rhombohedral V₂O₃ | HSE | HSE06 Young's modulus 257 GPa | elastic shear modulus μ at the HSE06 level 98 GPa | elastic bulk modulus 226.8 GPa; vs experiment: shear modulus = 81.2 GPa (α-Al2O3 type (trigonal), single crystal, 298 K, Hill average, ultrasonic pulse), bulk modulus = 167.82 GPa (α-Al2O3 type (trigonal), single crystal, 298 K, isothermal, Hill average, ultrasonic pulse)
Al4 Fe2 O9 (No. 165) | HSE | HSE06 Young's modulus 335 GPa | rigidity modulus 131.7 GPa | elastic bulk modulus 245 GPa | minimum shear modulus 106.1 GPa
K2 Mn1 O8 Pb3 (No. 160) | HSE | HSE06 Young's modulus 46 GPa | rigidity modulus 17 GPa | elastic bulk modulus 59 GPa | longitudinal acoustic velocity 3.706 km/s
Rb1 Rh5 S8 (No. 12) | HSE | HSE06 Young's modulus 97 GPa | rigidity modulus 38 GPa | elastic bulk modulus 79 GPa | minimum shear modulus 20.9 GPa | ν_min 0.107